crystal, system, method, remark, initial-state ΔBE(Ga 1s) vs. the Ga mean in the defect-free film [eV], "Ga 1s binding energy shift in the initial-state approximation, relative to the same atom without the defect [eV]"
amorphous 2:3:1 indium-gallium-zinc oxide, "Ga atom (bonded to 4 O; 3.51 Å from the defect) at an O vacancy (charge +2; the missing O was bonded to 2 In and 2 Ga; nearest metals Ga at 2.2 Å, In at 2.4 Å, In at 2.5 Å, Ga at 3.0 Å and Ga at 3.3 Å)", r²SCAN, "not checked against measurements; a learned potential made the glass; without the cell's charged background, about 0.2 eV higher per unit of positive charge; with the core hole its sign may differ", -0.03, -0.02